Formula  Space group  Case  Functional  Remark  Result
perovskite BaTiO3 with 4 La for Ba and 4 Ga for Ti in 8 formula units  -  one quasi-random cell, stress-free, space group Cc  DD-PBE0 on r²SCAN+rVV10 geometries  not checked against measurements  calculated band gap 4.09 eV
SiC  F-43m  Nb_Si at the C core of the 30° Shockley partial dislocation, Burgers vector 1/6⟨112⟩, line along ⟨110⟩, glide plane (111), core structure: glide set, with its core atoms paired along the line, one defect per 12.3 Å of line  HSE06 on r²SCAN geometries  the same calculation in r2SCAN missed its lab check in Si  E<sub>b</sub> to the dislocation (E<sub>b</sub> > 0 attractive), E<sub>F</sub> − E<sub>VBM</sub> = 0.53 eV 0.94 eV; E<sub>b</sub> to the dislocation (E<sub>b</sub> > 0 attractive), E<sub>F</sub> − E<sub>VBM</sub> = 2.23 eV 1.89 eV
magnesium and zirconium co-doped zinc blende AlN, 12.5 at.% Mg and 12.5 at.% Zr on the cation sublattice  -  fully relaxed, single Al<sub>36</sub>Mg<sub>6</sub>Zr<sub>6</sub>N<sub>48</sub> SQS  DFT-LDA  not checked against measurements  E − E<sub>wz</sub> 40.1 meV per formula unit
wurtzite GaN  P6<sub>3</sub>mc  Li–Fe complex (Li<sub>Ga</sub>–Fe<sub>Ga</sub>), charge +1, spin 3, about Cs symmetry, nucleus: Ga with 4 N at 1.93 to 1.95 Å, 4.54 Å from the atom with the most spin, mean of 2 alike  DD-PBE0 on HSE06 geometries  may be spin-contaminated  C<sub>Q</sub>(⁶⁹Ga) 13.6 MHz; integrated spin magnetization in the atom's Voronoi volume -0.005 electrons
alpha-quartz SiO<sub>2</sub>  P3<sub>2</sub>21  Sn–P complex (Sn<sub>Si</sub>–P<sub>Si</sub>), charge 0, spin 1/2, about C1 symmetry, nucleus: P with 4 O at 1.49 to 1.55 Å, part of the defect, 3.19 Å from the atom with the most spin  PBEsol on HSE06 geometries  -  integrated spin magnetization in the atom's Voronoi volume 0.008 electrons
nitrogen atom adsorbed on the Co/Si termination of CoSi(100)  -  N areal density 1.3 nm⁻², minimum-energy site  rev-vdW-DF2  -  lowest of the three N normal-mode frequencies in a rigid host 240 cm^-1; N vibrational frequency (second highest of three modes, frozen lattice) 461 cm^-1; highest of three vibrational eigenfrequencies with only the N atom free to move 718 cm^-1
anatase-based superlattice with TiO<sub>2</sub> and GeO<sub>2</sub> layers parallel to the (100) plane  -  2 and 1 cation planes in turn, stress-free, space group Imma, the ideal anatase cell's axes  DFT-LDA  not checked against measurements  a 3.698 Å; lattice constant b 3.742 Å; cell length c 9.390 Å; V/Z 32.48 Å3
the gas-phase abstraction Rh(Me-amd)(CO)2 + O → Rh(CH3NC(CH3)NCH2)(CO)2 + OH  -  Me-amd: N,N'-dimethylacetamidinate  transition-state theory with Eckart tunneling on PBE0-D3(BJ)//ωB97X-D3(BJ)  not checked against measurements; in ωB97M-V at 300 °C it's limited by collisions, so only an upper bound; overstated, as the saddle lies below the reactants; the pair may be trapped as a complex  log10 k at 100 °C (high-pressure limit, k in cm³ molecule⁻¹ s⁻¹) -9.2; log10 k at 200 °C (high-pressure limit, k in cm³ molecule⁻¹ s⁻¹) -9.2; log10 k at 300 °C (high-pressure limit, k in cm³ molecule⁻¹ s⁻¹) -9.2; log10 k at 400 °C (high-pressure limit, k in cm³ molecule⁻¹ s⁻¹) -9.2